We ran r2SCAN on ScGaO3 (space group P63cm) and found that its refractive index n$_{⊥}$ for polarisation normal to c is 2.046 and its refractive index n$_{c}$ (E ∥ c) is 2.031.
We ran r2SCAN on AlCaO$_{6}$ScSi (space group C2, #5) and found that its refractive index for light polarized at θ = 77° from z and φ = 180° from x is 1.771, its index of refraction for b-polarized light is 1.782 and its refractive index for light polarized at θ = 13° from z and φ = 0° from x is 1.792.
We ran r2SCAN on Mg2HgZnS4 (space group I-42m) and found that its refractive index n$_{⊥}$ for polarisation normal to c is 2.280 and its refractive index n$_{c}$ (E ∥ c) is 2.202.
When SnGe4O9 (space group C2) is calculated with r2SCAN, the refractive index for light polarized at θ = 44° from z and φ = 180° from x is 1.892, the index of refraction for b-polarized light is 1.931 and the refractive index for light polarized at θ = 46° from z and φ = 0° from x is 1.972.